First-principles data

According to r²SCAN, Sc2NiIrGa4 [#38] has a volume-normalized absorption cross section of a small nanosphere in water (400–700 nm) of 16 μm²/μm³ and a volume-normalized absorption cross section of a small nanosphere in water (700–1350 nm) of 5.8 μm²/μm³. At the r2SCAN+rVV10 level, Sn3Sb2As [I4/mmm] shows a volume-normalized absorption cross section of a small nanosphere in water (400–700 nm) of 6.1 μm²/μm³ and a volume-normalized absorption cross section of a small nanosphere in water (700–1350 nm) of 2.1 μm²/μm³.